{"formula": "a-InGaZnO (In:Ga:Zn = 4:1:1)", "case": "O atom (neighbours In at 2.09 Å (which has 4 O), In at 2.17 Å (6 O), In at 2.19 Å (5 O), In at 2.27 Å (6 O)), defect-free, melt-quenched sample 7", "xc": "r2SCAN ΔSCF", "remark": "not checked against measurements; a learned potential made the glass", "ΔBE(O 1s) relative to the O mean in the defect-free film [eV]": 0.40}